Calculations on wz-AlN:Zn,Hf with 16.7% Zn and 16.7% Hf as percentages of all cation sites (uniform switching path through layered-hexagonal, (0001) film, ε<sub>biax</sub> = +1%, one quasirandom Al<sub>32</sub>Zn<sub>8</sub>Hf<sub>8</sub>N<sub>48</sub> cell) with PBEsol (remark: the same calculation in r2SCAN+rVV10 missed its lab check; real films switch at far lower fields) yield an E<sub>c</sub>,int from the path's maximum slope, forward direction of 20.9 MV/cm and a theoretical intrinsic coercivity from the steepest slope of the polarization-reversal path, backward of 20.7 MV/cm.
With LDA, we obtain for Pca2₁ Hf<sub>0.5</sub>Zr<sub>0.5</sub>O<sub>2</sub> with 6.25% Tb on cation sites, compensated by vacancies on 1.56% of O sites (zero stress, single Hf<sub>15</sub>Zr<sub>15</sub>Tb<sub>2</sub>O<sub>63</sub> SQS, homogeneous polarization switching via Pbcm, O ions crossing the cation planes) (remark: the same calculation in r2SCAN+rVV10 missed its lab check; real films switch at far lower fields) an E<sub>c</sub>,int from the path's maximum slope, forward direction of 17.8 MV/cm and a theoretical intrinsic coercivity from the steepest slope of the polarization-reversal path, backward of 16.7 MV/cm.
With r²SCAN, we obtain for Pca2₁ HfO<sub>2</sub> with 12.5% Sc on cation sites, compensated by vacancies on 3.12% of O sites (biaxially strained (-2%) (111) film, single Hf<sub>28</sub>Sc<sub>4</sub>O<sub>62</sub> SQS, coherent polarization reversal by exchange of the polar and nonpolar spacer layers) (remark: the same calculation in r2SCAN+rVV10 missed its lab check; real films switch at far lower fields) an E<sub>c</sub>,int from the path's maximum slope, forward direction of 13.9 MV/cm and a theoretical intrinsic coercivity from the steepest slope of the polarization-reversal path, backward of 7.3 MV/cm.
Calculations on wurtzite GaN with Sr on 12.5% of the cation sites and Sn on 12.5% of the cation sites (stress-free, one quasi-random Ga36Sr6Sn6N48 cell, uniform polarization reversal through the layered hexagonal structure) with r²SCAN+rVV10 (remark: this method missed its lab check; real films switch at far lower fields) yield an E<sub>c</sub>,int from the path's maximum slope, forward direction of 36.1 MV/cm and a theoretical intrinsic coercivity from the steepest slope of the polarization-reversal path, backward of 33.6 MV/cm.
With r²SCAN, we obtain for orthorhombic (oIII, Pca2_1) HfO<sub>2</sub> with 3.12% of its oxygen sites left vacant without charge compensation ((001) film at -2% biaxial strain (Hf<sub>32</sub>O<sub>62</sub> cell), uniform switching through the Pbcm phase, oxygen moving across the cation layers) (remark: the same calculation in r2SCAN+rVV10 missed its lab check; real films switch at far lower fields) an E<sub>c</sub>,int from the path's maximum slope, forward direction of 21.5 MV/cm and a theoretical intrinsic coercivity from the steepest slope of the polarization-reversal path, backward of 21.2 MV/cm.
With LDA, we obtain for polar orthorhombic (Pca21) HfO2 with Y on 12.5% of the cation sites and Mo on 6.25% of the cation sites (stress-free, one quasi-random Hf26Y4Mo2O64 cell, uniform polarization reversal through the tetragonal structure) (remark: the same calculation in r2SCAN+rVV10 missed its lab check; probably an upper bound; real films switch at far lower fields) an E<sub>c</sub>,int from the path's maximum slope, forward direction of 12.8 MV/cm and a theoretical intrinsic coercivity from the steepest slope of the polarization-reversal path, backward of 11.3 MV/cm.
With LDA, we obtain for wurtzite Al0.75Sc0.25N with Mg on 4.17% of the cation sites and Zr on 4.17% of the cation sites (stress-free, one quasi-random Al32Sc12Zr2Mg2N48 cell, uniform polarization reversal through the layered hexagonal structure) (remark: the same calculation in r2SCAN+rVV10 missed its lab check; real films switch at far lower fields) an E<sub>c</sub>,int from the path's maximum slope, forward direction of 9.0 MV/cm and a theoretical intrinsic coercivity from the steepest slope of the polarization-reversal path, backward of 8.1 MV/cm.
Calculations on polar orthorhombic (Pca21) ZrO<sub>2</sub> with V on 3.12% of the cation sites and N on 1.56% of the anion sites (zero stress, one Zr<sub>31</sub>VO<sub>63</sub>N SQS supercell, coherent switching path through the t-phase) with PBEsol (remark: the same calculation in r2SCAN+rVV10 missed its lab check; real films switch at far lower fields) yield an E<sub>c</sub>,int from the path's maximum slope, forward direction of 9.3 MV/cm and a theoretical intrinsic coercivity from the steepest slope of the polarization-reversal path, backward of 11.1 MV/cm.
Calculations on polar orthorhombic (Pca21) Hf0.75Zr0.25O2 with Y on 12.5% of the cation sites and compensating vacancies on 3.12% of the O sites (stress-free, one quasi-random Hf21Zr7Y4O62 cell, uniform polarization reversal through the tetragonal structure) with r²SCAN+rVV10 (remark: this method missed its lab check; real films switch at far lower fields) yield an E<sub>c</sub>,int from the path's maximum slope, forward direction of 8.2 MV/cm and a theoretical intrinsic coercivity from the steepest slope of the polarization-reversal path, backward of 3.3 MV/cm.
With r²SCAN, we obtain for Li-substituted wurtzite ZnO, 4.17% on cation sites, with 2.08% of O sites vacant to compensate (zero stress, one Zn<sub>46</sub>Li<sub>2</sub>O<sub>47</sub> SQS supercell, coherent switching path through the planar layered-hexagonal structure) (remark: the same calculation in r2SCAN+rVV10 missed its lab check; real films switch at far lower fields) an E<sub>c</sub>,int from the path's maximum slope, forward direction of 17.7 MV/cm and a theoretical intrinsic coercivity from the steepest slope of the polarization-reversal path, backward of 17.3 MV/cm.
With r²SCAN+rVV10, we obtain for polar orthorhombic (Pca21) ZrO2 with Pr on 6.25% of the cation sites and compensating vacancies on 1.56% of the O sites (stress-free, one quasi-random Zr30Pr2O63 cell, uniform polarization reversal through the tetragonal structure) (remark: this method missed its lab check; real films switch at far lower fields) an E<sub>c</sub>,int from the path's maximum slope, forward direction of 7.5 MV/cm and a theoretical intrinsic coercivity from the steepest slope of the polarization-reversal path, backward of 4.2 MV/cm.
Calculations on Mg,Ta-codoped polar orthorhombic ZrO<sub>2</sub> (Pca2₁) with 3.12% Mg and 6.25% Ta on the cation sites (zero stress, one Zr<sub>29</sub>Ta<sub>2</sub>MgO<sub>64</sub> SQS supercell, coherent switching path through the t-phase) with r²SCAN+rVV10 (remark: this method missed its lab check; real films switch at far lower fields) yield an E<sub>c</sub>,int from the path's maximum slope, forward direction of 9.8 MV/cm and a theoretical intrinsic coercivity from the steepest slope of the polarization-reversal path, backward of 10.5 MV/cm.
Calculations on polar orthorhombic (Pca21) ZrO2 ((011) film at +2% biaxial strain, uniform polarization reversal with the polar and spacer layers swapping roles) with PBEsol (remark: the same calculation in r2SCAN+rVV10 missed its lab check; real films switch at far lower fields) yield an E<sub>c</sub>,int from the path's maximum slope, forward direction of 10.0 MV/cm and a theoretical intrinsic coercivity from the steepest slope of the polarization-reversal path, backward of 9.7 MV/cm.
Calculations on lanthanum- and scandium-doped Pca2_1 ZrO<sub>2</sub> with the two dopants on 6.25% and 6.25% of the cation sites respectively and 3.12% of the O sites vacant for charge compensation (zero stress, single Zr<sub>28</sub>La<sub>2</sub>Sc<sub>2</sub>O<sub>62</sub> SQS, homogeneous polarization switching via Pbcm, O ions crossing the cation planes) with LDA (remark: the same calculation in r2SCAN+rVV10 missed its lab check; a more distorted form of the stress-free polar phase is lower; real films switch at far lower fields) yield an E<sub>c</sub>,int from the path's maximum slope, forward direction of 15.7 MV/cm and a theoretical intrinsic coercivity from the steepest slope of the polarization-reversal path, backward of 20.5 MV/cm.
Calculations on orthorhombic (oIII, Pca2_1) Hf<sub>0.5</sub>Zr<sub>0.5</sub>O<sub>2</sub> with 3.12% of its oxygen sites left vacant without charge compensation ((001) layer under equibiaxial strain of -2%, one Hf<sub>16</sub>Zr<sub>16</sub>O<sub>62</sub> special quasi-random cell, domain-wall-free polarization reversal through the tetragonal phase) with r²SCAN (remark: the same calculation in r2SCAN+rVV10 missed its lab check; real films switch at far lower fields) yield an E<sub>c</sub>,int from the path's maximum slope, forward direction of 15.4 MV/cm and a theoretical intrinsic coercivity from the steepest slope of the polarization-reversal path, backward of 14.7 MV/cm.
Calculations on Pca2₁ ZrO<sub>2</sub> with 6.25% Er on cation sites, compensated by vacancies on 1.56% of O sites (biaxially strained (+2%) (111) film, single Zr<sub>30</sub>Er<sub>2</sub>O<sub>63</sub> SQS, coherent polarization reversal by exchange of the polar and nonpolar spacer layers) with r²SCAN (remark: the same calculation in r2SCAN+rVV10 missed its lab check; real films switch at far lower fields) yield an E<sub>c</sub>,int from the path's maximum slope, forward direction of 4.4 MV/cm and a theoretical intrinsic coercivity from the steepest slope of the polarization-reversal path, backward of 3.0 MV/cm.
With LDA, we obtain for titanium-doped Hf<sub>0.5</sub>Zr<sub>0.5</sub>O<sub>2</sub> in the polar Pca2_1 phase, Ti on 12.5% of cation sites ((001) layer under equibiaxial strain of -2%, one Hf<sub>14</sub>Zr<sub>14</sub>Ti<sub>4</sub>O<sub>64</sub> special quasi-random cell, domain-wall-free polarization reversal through the tetragonal phase) (remark: the same calculation in r2SCAN+rVV10 missed its lab check; real films switch at far lower fields) an E<sub>c</sub>,int from the path's maximum slope, forward direction of 16.0 MV/cm and a theoretical intrinsic coercivity from the steepest slope of the polarization-reversal path, backward of 15.4 MV/cm.
With LDA, we obtain for Pca2₁ Hf<sub>0.75</sub>Zr<sub>0.25</sub>O<sub>2</sub> with 6.25% Al on cation sites, compensated by vacancies on 1.56% of O sites (fully relaxed at zero stress, one Hf<sub>23</sub>Zr<sub>7</sub>Al<sub>2</sub>O<sub>63</sub> special quasirandom structure, uniform switching path that exchanges the polar and spacer layers) (remark: the same calculation in r2SCAN+rVV10 missed its lab check; real films switch at far lower fields) an E<sub>c</sub>,int from the path's maximum slope, forward direction of 9.3 MV/cm and a theoretical intrinsic coercivity from the steepest slope of the polarization-reversal path, backward of 6.9 MV/cm.
With r²SCAN+rVV10, we obtain for wurtzite GaN with Mg on 16.7% of the cation sites and Ta on 8.33% of the cation sites (stress-free, one quasi-random Ga36Mg8Ta4N48 cell, uniform polarization reversal through the layered hexagonal structure) (remark: this method missed its lab check; real films switch at far lower fields) an E<sub>c</sub>,int from the path's maximum slope, forward direction of 32.4 MV/cm and a theoretical intrinsic coercivity from the steepest slope of the polarization-reversal path, backward of 30.9 MV/cm.
Calculations on Pca2₁ HfO<sub>2</sub> with 6.25% Ca on cation sites, compensated by vacancies on 3.12% of O sites ((001) film with ε<sub>xx</sub> = ε<sub>yy</sub> = -2% in the film plane, one Hf<sub>30</sub>Ca<sub>2</sub>O<sub>62</sub> SQS supercell, homogeneous reversal via space group Pbcm, O atoms traversing the cation planes) with r²SCAN (remark: the same calculation in r2SCAN+rVV10 missed its lab check; real films switch at far lower fields) yield an E<sub>c</sub>,int from the path's maximum slope, forward direction of 21.9 MV/cm and a theoretical intrinsic coercivity from the steepest slope of the polarization-reversal path, backward of 22.0 MV/cm.
With PBEsol, we obtain for Sc,V-codoped polar orthorhombic HfO<sub>2</sub> (Pca2₁) with 6.25% Sc and 6.25% V on the cation sites (zero stress, single Hf<sub>28</sub>Sc<sub>2</sub>V<sub>2</sub>O<sub>64</sub> SQS, homogeneous polarization switching via Pbcm, O ions crossing the cation planes) (remark: the same calculation in r2SCAN+rVV10 missed its lab check; real films switch at far lower fields) an E<sub>c</sub>,int from the path's maximum slope, forward direction of 14.8 MV/cm and a theoretical intrinsic coercivity from the steepest slope of the polarization-reversal path, backward of 12.1 MV/cm.
Calculations on Ca,W-codoped polar orthorhombic HfO<sub>2</sub> (Pca2₁) with 3.12% Ca and 3.12% W on the cation sites (zero stress, single Hf<sub>30</sub>CaWO<sub>64</sub> SQS, homogeneous polarization switching via Pbcm, O ions crossing the cation planes) with r²SCAN (remark: the same calculation in r2SCAN+rVV10 missed its lab check; real films switch at far lower fields) yield an E<sub>c</sub>,int from the path's maximum slope, forward direction of 19.7 MV/cm and a theoretical intrinsic coercivity from the steepest slope of the polarization-reversal path, backward of 20.6 MV/cm.
Calculations on wurtzite-type GaN with gadolinium substituted on 33.3% of the cation sites (uniform switching path through layered-hexagonal, (0001) film, ε<sub>biax</sub> = +3%, one quasirandom Ga<sub>32</sub>Gd<sub>16</sub>N<sub>48</sub> cell) with PBEsol (remark: the same calculation in r2SCAN+rVV10 missed its lab check; real films switch at far lower fields) yield an E<sub>c</sub>,int from the path's maximum slope, forward direction of 21.3 MV/cm and a theoretical intrinsic coercivity from the steepest slope of the polarization-reversal path, backward of 21.5 MV/cm.
Calculations on Pca2₁ Hf<sub>0.5</sub>Zr<sub>0.5</sub>O<sub>2</sub> with 3.12% Ba on cation sites, compensated by vacancies on 1.56% of O sites ((001) layer under equibiaxial strain of 0%, one Zr<sub>16</sub>Hf<sub>15</sub>BaO<sub>63</sub> special quasi-random cell, domain-wall-free polarization reversal through the tetragonal phase) with LDA (remark: the same calculation in r2SCAN+rVV10 missed its lab check; the tetragonal structure is no minimum here, so the path may pass by others; real films switch at far lower fields) yield an E<sub>c</sub>,int from the path's maximum slope, forward direction of 12.0 MV/cm and a theoretical intrinsic coercivity from the steepest slope of the polarization-reversal path, backward of 5.4 MV/cm.
With r²SCAN+rVV10, we obtain for wz-GaN:Mg,Ta with 4.17% Mg and 2.08% Ta as percentages of all cation sites (zero stress, one Ga<sub>45</sub>Mg<sub>2</sub>TaN<sub>48</sub> SQS supercell, coherent switching path through the planar layered-hexagonal structure) (remark: this method missed its lab check; real films switch at far lower fields) an E<sub>c</sub>,int from the path's maximum slope, forward direction of 37.3 MV/cm and a theoretical intrinsic coercivity from the steepest slope of the polarization-reversal path, backward of 37.5 MV/cm.
With r²SCAN+rVV10, we obtain for polar orthorhombic (Pca21) ZrO2 with La on 6.25% of the cation sites and compensating vacancies on 1.56% of the O sites ((111) film at +1% biaxial strain, one quasi-random Zr30La2O63 cell, uniform polarization reversal through the tetragonal structure) (remark: this method missed its lab check; the tetragonal structure is distorted; real films switch at far lower fields) an E<sub>c</sub>,int from the path's maximum slope, forward direction of 8.5 MV/cm and a theoretical intrinsic coercivity from the steepest slope of the polarization-reversal path, backward of 3.7 MV/cm.
Calculations on Pca2₁ HfO<sub>2</sub> with 6.25% Y on cation sites, compensated by vacancies on 1.56% of O sites ((111) layer under equibiaxial strain of +2%, one Hf<sub>30</sub>Y<sub>2</sub>O<sub>63</sub> special quasi-random cell, domain-wall-free polarization reversal through the tetragonal phase) with PBEsol (remark: the same calculation in r2SCAN+rVV10 missed its lab check; the tetragonal structure is distorted; real films switch at far lower fields) yield an E<sub>c</sub>,int from the path's maximum slope, forward direction of 11.6 MV/cm and a theoretical intrinsic coercivity from the steepest slope of the polarization-reversal path, backward of 9.7 MV/cm.
With PBEsol, we obtain for polar orthorhombic (Pca21) HfO2 with Gd on 6.25% of the cation sites and compensating vacancies on 1.56% of the O sites ((001) film at -3% biaxial strain, one quasi-random Hf30Gd2O63 cell, uniform polarization reversal through the tetragonal structure) (remark: the same calculation in r2SCAN+rVV10 missed its lab check; real films switch at far lower fields) an E<sub>c</sub>,int from the path's maximum slope, forward direction of 14.2 MV/cm and a theoretical intrinsic coercivity from the steepest slope of the polarization-reversal path, backward of 11.1 MV/cm.
Calculations on Zn,W-codoped polar orthorhombic Hf<sub>0.5</sub>Zr<sub>0.5</sub>O<sub>2</sub> (Pca2₁) with 3.12% Zn and 3.12% W on the cation sites (fully relaxed at zero stress, one Hf<sub>15</sub>Zr<sub>15</sub>ZnWO<sub>64</sub> special quasirandom structure, uniform switching path that exchanges the polar and spacer layers) with PBEsol (remark: the same calculation in r2SCAN+rVV10 missed its lab check; another path to the same state is lower; real films switch at far lower fields) yield an E<sub>c</sub>,int from the path's maximum slope, forward direction of 12.4 MV/cm and a theoretical intrinsic coercivity from the steepest slope of the polarization-reversal path, backward of 12.7 MV/cm.
Calculations on polar Pca2₁ orthorhombic Hf<sub>0.5</sub>Zr<sub>0.5</sub>O<sub>2</sub> ((011) layer under equibiaxial strain of -3%, one Hf<sub>16</sub>Zr<sub>16</sub>O<sub>64</sub> special quasi-random cell, domain-wall-free polarization reversal through the tetragonal phase) with LDA (remark: the same calculation in r2SCAN+rVV10 missed its lab check; real films switch at far lower fields) yield an E<sub>c</sub>,int from the path's maximum slope, forward direction of 11.4 MV/cm and a theoretical intrinsic coercivity from the steepest slope of the polarization-reversal path, backward of 12.7 MV/cm.